AlGa3S4Se2 [Cm] by r²SCAN-L -> excess enthalpy over a mechanical mixture of I41md Ga₂S₂Se and I41md Al₂S₂Se 1.144 meV/atom